K2AgOI (P4/mmm) was studied in TASK, where its effective mass of electrons equals 0.37 mₑ.